crystal, symmetry, case, functional, remark, result
alpha-alumina, -, "calcium–copper complex (Ca(Al)–Cu(i)), charge -1, spin 1/2, about C3 symmetry, nucleus: O with 3 Al at 1.79 to 1.88 Å and 1 Cu at 2.10 Å, 2.46 Å from the atom with the most spin, mean of 3 alike", PBEsol on HSE06 geometries, "this charge is never the stable one; the sign means little, as η is near 1", e²qQ/h for ¹⁷O 1.37 MHz
α-cristobalite SiO2(101) with 4.9 single silanols per nm², -, "reaction O-H* + Si2Cl6 + NH3 → O-Si(SiCl3)Cl2* + NH3·HCl (first ligand exchange; SiCl3 = trichlorosilyl), 1.63 nm² cell", HSE06-D3(BJ)//r²SCAN+rVV10 with a ωB97M-V cluster correction, not checked against measurements, "E_ads of both molecules co-adsorbed before reaction, negative when bound -1.40 eV"
additional Br atom in a-TiSi, -, "in one cell, at the most stable site, with nearby atoms Ti 2.49, Ti 2.51, Ti 2.55, Ti 2.60, Ti 2.68 Å away, without zero-point energy", RPBE on rescaled r²SCAN geometries, "not checked against measurements; a site's energy may be too low, if the glass itself settled; a most stable site has a host atom moved to another place, and a lower one may have been missed; a learned potential made the glass", dissolution energy per atom from gaseous Br2 at the most stable site 0.99 eV
amorphous Si3N4 surface bearing 4.3 fluorine atoms and 4.3 NH groups per square nanometer, -, "etch step (*N)3SiF + HF(g) + NH3(g) → (*N)2SiF2 + *NH + NH3(g) (HF breaking the Si-N back bond, with NH3 as the proton's relay), at the Si that starts bonded to F at 1.58, N at 1.73, N at 1.77 and N at 1.80 Å, whose 1.80 Å bond breaks, 1.16 nm² cell", HSE06-D3(BJ)//r²SCAN+rVV10, "r2SCAN+rVV10 missed its lab check on barriers; a barrierless path may exist; a higher saddle may lie on the way; a lower path may exist; its edge-sharing tetrahedra may be unusually reactive; one patch of a glass that a learned potential made; one site of one small amorphous model; the saddle covers only a later part of the step; the saddle covers only part of the step; the surface is metastable, as it has a lower form", "backward activation energy Ea,b (adsorbed products as reference) 3.44 eV"
cubic molybdenum, Im-3m, "decohesion at a (100) layer of tantalum atoms substituting for molybdenum, 2.52 Ta per nm² or 1 per 4 primitive cells of the plane, neutral cell, cut between atomic planes 1.58 Å apart", r2SCAN, may be of another magnetic state; r2SCAN probably overstates the clean faces' magnetism, cohesive stress at a rigid separation of 0.25 Å 31.4 GPa; cohesive stress at a rigid separation of 0.45 Å 41.5 GPa; cohesive stress at a rigid separation of 0.61 Å 43.4 GPa; cohesive stress at a rigid separation of 0.65 Å 43.3 GPa; cohesive stress at a rigid separation of 0.9 Å 40.4 GPa; cohesive stress at a rigid separation of 1.4 Å 29.3 GPa
bare monoclinic HfO2(-111), -, "N atom (in C8H24N4Ta; bonded to 2 C and Ta; N-C 1.46 Å, N-Ta 1.99 Å) of the adsorbed product of the step Ta(NMe2)5 → Ta(NMe2)4* + NMe2*, coverage 0.76 per nm²", HSE06 ΔSCF on r²SCAN+rVV10 geometries, not checked against measurements; the product may have lower forms, "shift of the N 1s binding energy relative to N bonded to 2 C and Ta in gaseous Ta(NMe2)5, mean over 5 alike atoms 0.91 eV"
In2O3 in non-crystalline form, -, "reaction In-O + HBr → In-Br + H-O of one molecule with one In-O bond, at one 2.24 Å bond picked for a low transition state, with the attacked In bonded to 5 O, and the leaving O to 4 In at angles of 97°, 101° and 135° to the bond, in the product", r²SCAN+rVV10, a learned potential made the glass; other bonds change too; the molecule falls apart with no barrier, net Bader charge of the indium atom under attack 1.89 e; Bader charge on the leaving O atom -1.28 e; net Bader charge on the reacting molecule's Br -0.63 e; AIM charge on the hydrogen atom being transferred 0.58 e
hexagonal lanthanum oxide, -, "nitrogen–strontium complex (NO–SrLa), charge +3, spin 1/2, on the O site with 4 La at a mean 2.39 Å, about C1 symmetry, nucleus: La with 6 O at 2.36 to 2.60 Å and 1 N at 2.68 Å, 2.68 Å from the atom with the most spin, mean of 2 alike", HSE06, the isotropic part lacks core polarization, A_iso(¹³⁹La) -11.3 MHz; lanthanum-139 axial hyperfine parameter b (with A∥ = a + 2b) 1.23 MHz
gas-phase dissociative ionization e⁻ + MnCp(CO)2(CNMe) → MnCp(CO)(CNMe)⁺ + CO + 2 e⁻, -, CNMe: methyl isocyanide, ωB97M-V//ωB97X-D3(BJ), far from the other functionals; a ground state's spin is unsure, thermochemical threshold at 0 K 7.26 eV
gaseous MnCp(CO)(NH3)⁺, -, "sextet, cation of: ammine(carbonyl)(cyclopentadienyl)manganese", ωB97X-D3(BJ), a ground state's spin is unsure, Mn partial atomic charge (Hirshfeld) 0.43 e; total Hirshfeld charge of the cyclopentadienyl group 0.02 e; sum of Hirshfeld atomic charges over the CO ligand 0.20 e; net Hirshfeld charge on coordinated NH₃ 0.34 e; Hirshfeld spin on Mn 4.55; total Hirshfeld spin population of the C5H5 fragment 0.30
carbon on the oxygen site with added hydrogen near the interface of a-SiO2 on a-InGaZnO4, -, 1.2 Å into the amorphous SiO2 from interface 1, HSE06, one site in one model; the passivant doesn't stay bonded at the defect, net magnetic moment (spin only) in charge state +3 0.00 Bohr magnetons
SiH3Br adsorbed on Sc/Si-terminated ScSi(010) (axes c < a < b), -, -, r²SCAN+rVV10//rev-vdW-DF2, "the same calculation in rev-vdW-DF2 missed its lab check; some starts fell apart, so it may be short-lived", "adsorption energy E_ads (negative = bound) -1.76 eV; energy of formation from SiH4(g), HBr(g) and H2(g) -2.54 eV"
nickel disilicide, -, "open ledge with line direction [11-2] on the (111)-oriented surface, fluorite structure, unreconstructed, terrace ending in a whole Si-Ni-Si layer, one layer high, from the vicinal (597) surface with terraces 13.3 Å wide, third lowest-energy edge termination in PBEsol at midway chemical potentials, whose least coordinated atom is Ni with 4 neighbours, with 1 fewer Si atom per period than the crystal and its terraces would have", PBEsol, -, "relaxation-induced lowering of the step energy E_step per repeat unit along the edge 366 meV; number of missing neighbors within 2.80 Å per step period, in excess of those of the terraces 4; repeat distance along the step 6.60 Å; height difference between adjacent terraces 3.11 Å"
reactant complex (RC) for the ligand-exchange reaction TaH3I2 + AlH3 → TaH4I + AlH2I in the gas phase, -, singlet, PW6B95-D3(BJ)//ωB97X-D3(BJ), not checked against measurements, relative enthalpy at 298 K (vs. separated reactants) -198.2 kJ/mol
SiH3CH3 adsorbed on Ni/Si-terminated NiSi(111) precovered with 1.9 acac per nm², -, "1.54 nm² cell, acac: acetylacetonate", optB88-vdW//rev-vdW-DF2, the same calculation in rev-vdW-DF2 missed its lab check on clean surfaces, adsorption energy E_ads (negative = bound) -0.51 eV
"GaN(10-10) terminated by one NH2 per top Ga and one H per top N, after NH2→Cl substitution of 1.0 per nm²", -, "reaction NH2(surface) + 1/2 Cl2(g) → Cl(surface) + 1/2 N2(g) + H2(g), 0.99 nm² cell", r²SCAN+rVV10, not checked against measurements, average reaction energy from zero to this coverage -1.12 eV
monoclinic ZrO2, P21/c, "Ge on Zr's site next to Si on Zr's site, charge 0, atom: Si with 4 O at 1.65 to 1.71 Å, part of the defect", r2SCAN, -, ground-state partial charge on silicon from Bader analysis 3.18 e
migration of atomic fluorine out toward the stepped (211) face of rhodium, -, "1.4 F atoms/nm², from its most stable site up to 2.15 Å deep to that on the surface", BEEF-vdW on rescaled rev-vdW-DF2 geometries, not checked against measurements; a host atom moved far off its site; the saddle leads to a state with a displaced host atom, overall activation barrier Ea (not ZPE-corrected) 0.00 eV
HZO, Pc, "lanthanum–vacancy complex (LaHf–VO), polar orthorhombic phase, Hf and Zr in alternate (001) planes, charge 0, spin 1/2, on the O site with 2 Hf and 1 Zr at a mean 2.11 Å, about C1 symmetry, nucleus: Zr with 7 O at 2.04 to 2.27 Å, 3.53 Å from the atom with the most spin", HSE06, the isotropic part lacks core polarization, anisotropic component (A∥ − A_iso)/2 of the ⁹¹Zr hyperfine tensor -0.67 MHz
SiO2 on the polar faces of 4H-SiC, -, "Si dangling bond (backed by three O) with added Cl (charge 0; 5.0 Å into the amorphous SiO2 from the interface at the Si face (0001) of 4H-SiC; nearest its centre are Cl at 1.0 Å, Si at 1.0 Å and O at 2.1 Å) in a stack", PBEsol on HSE06 geometries, atoms' shifts narrowly missed their lab check; one small model of the interface, "initial-state Si 2p binding energy shift due to the defect, for a single atom 3.3 Å from the defect centre 0.10 eV; initial-state O 1s binding energy shift due to the defect, for a single atom 3.3 Å from the defect centre -0.13 eV; initial-state O 1s binding energy shift due to the defect, for a single atom 3.4 Å from the defect centre -0.07 eV; initial-state Si 2p binding energy shift due to the defect, for a single atom 3.5 Å from the defect centre 0.06 eV; initial-state Si 2p BE shift due to the defect for the atom with the lower of 2 distinct values 3.6 Å from its center -0.03 eV; defect-induced initial-state Si 2p binding-energy shift for one atom 3.6 Å from the defect center (higher-valued of 2 site types at that distance) 0.09 eV"
"HF/HCl etching of the Si–O bond of Si(OH)2–O in the cyclic cluster Si(OH)2O(SiH2O)2 modelling strained SiO2, in aqueous solution", -, "3 further explicit waters, etchant at 1 mol/L, its parts already together, associative path", ωB97M-V/SMD//B3LYP-D4, this method missed its lab check, "Gibbs free energy of the reactant complex relative to the separated reactants at 25 °C 19.2 kJ/mol; G_rel of the Si–F bond-forming, H-transfer transition state TS1 (25 °C, zero at separated reactants) 58.9 kJ/mol; Gibbs free energy of the first intermediate (adduct) relative to the separated reactants at 25 °C 31.7 kJ/mol; ΔG(separated reactants → adduct Int2) at 25 °C 46.1 kJ/mol; G_rel of the product complex (25 °C, reference: infinitely separated reactants) -11.8 kJ/mol"
binding equilibrium C6H6NO6³⁻ + [Cu(H2O)6]²⁺ ⇄ [Cu(C6H6NO6)(H2O)2]⁻ + 4 H2O (aqueous), -, "ligand, in any protonation state: nitrilotriacetate", ωB97M-V/SMD//B3LYP-D4 with no outer waters, this method missed its lab check; the method's mean absolute error on like measurements is 9.3 log units, log10 of the complex formation constant at 25 °C 34.5; standard Gibbs energy of reaction (ΔrG°) at 25 °C -197.1 kJ/mol
monoclinic gallium oxide, -, "iron–indium complex (FeGa–InGa), charge 0, spin 5/2, on the Ga site with 6 O at a mean 2.00 Å and the Ga site with 6 O at a mean 2.00 Å, about C1 symmetry, nucleus: Ga with 4 O at 1.82 to 1.85 Å, 3.35 Å from the atom with the most spin", PBEsol on HSE06 geometries, -, ⁶⁹Ga quadrupole coupling constant 12.7 MHz; net unpaired spin inside the atomic Voronoi polyhedron 0.011 electrons
orthorhombic dimolybdenum carbide, Pbcn, "germanium dopant on a carbon site (GeC), rich limits set by the pure elements or spontaneous vacancies, ignoring other compounds", PBEsol on r²SCAN geometries, not checked against measurements, heat of solution of bulk germanium at the Mo-rich limit 3.74 eV; heat of solution of bulk germanium at the C-rich limit 4.34 eV
"WF6 adsorption on AlN(10-10) bearing Al–NH2 and N–H terminations, one per top atom", -, "coverage 1.08 per nm², intact", RPBE-D3//r²SCAN+rVV10, "not checked against measurements; at best metastable, as a reacted form is lower in r2SCAN+rVV10; a bond of the surface opens", adsorption energy (negative if bound) -0.91 eV
amorphous gallium-zinc oxide (5:1 Ga:Zn), -, "O atom (bonded to 2 Ga and 1 Zn; to 2 Ga and 2 Zn without the defect; 1.98 Å from the defect) at an O vacancy holding one H (charge +1; as H on metal; the missing O was bonded to 3 Ga; nearest metals Ga at 1.9 Å, Ga at 2.0 Å, Ga at 2.1 Å, Ga at 3.0 Å and Ga at 3.5 Å)", r2SCAN, such values missed their lab check; a learned potential made the glass, NQCC C_Q for ¹⁷O 5.71 MHz; quadrupolar asymmetry parameter ηQ 0.32
transfer of CdI2 from the crystal to the gas phase, -, "layered structure, space group P3m1, 13 formula units per primitive cell", r²SCAN+rVV10//rev-vdW-DF2, the same calculation in rev-vdW-DF2 missed its lab check on differences between like compounds, "ΔE_sub (static, no vibrations) 154.2 kJ/mol; estimated sublimation enthalpy ΔH_sub at 298 K (static ΔE_sub − 2RT) 149.3 kJ/mol"
clean RuO2(110) surface, -, "ordered monolayer of the phosphonic acid C6H7O3P (R-PO(OH)2 → RPO3H* + H*, R = phenyl, H* on a surface anion), 3.4 molecules per nm², 2 per cell", BEEF-vdW on rev-vdW-DF2 geometries, "this kind of calculation missed its lab check; r2SCAN+rVV10's magnetism here may be an artefact; such changes were mostly too negative; without spin, though the layer may be magnetic", coating-induced work function change -0.63 eV
gaseous SbH2(OSiMe3)⁺, -, "doublet, in loosely held pieces, cation of: dihydrido(trimethylsiloxo)antimony", ωB97X-D3(BJ), -, ZPE correction 3.501 eV
CuAu-ordered AlGaAs2, P-4m2, "nickel dopant on a gallium site (NiGa), an ordered alloy", HSE06, a charge may not be stable; this method missed its lab check, lowest stable defect charge state -2 e
clean Ir(111) surface, -, "band of the Ir-C stretch of CH3 bonded to Ir (one mode per cell) at the reacting site before the step Me* → CH2* + H* (earlier: Me is adsorbed alone), 1.0 nm² cell", rev-vdW-DF2, not checked against measurements, IR intensity per cell from the dynamic dipole normal to the surface 0.1 km/mol
bilayer of one H-WTe2 layer on one polar α-In2Se3-type Ga2S3 layer, -, "1×1 on 1×1 cells, the polar layer strained to fit, the polar layer's dipole away from H-WTe2, which lies on its sixfold side", rev-vdW-DF2, "not checked against measurements; rough, as the gap is nearly or fully closed; sensitive to the choice of valence shells", interlayer cohesive energy 21.63 meV/Å^2; perpendicular distance between facing atomic planes of neighbouring layers 3.200 Å